Si (silicon), oxygen–aluminum defect pair (Oᵢ–Al_Si), charge state +1, C_2v symmetry by PBEsol at r2SCAN's lattice → O-Al bond distance at the defect in the 64-site cell with one k-point 1.811 Å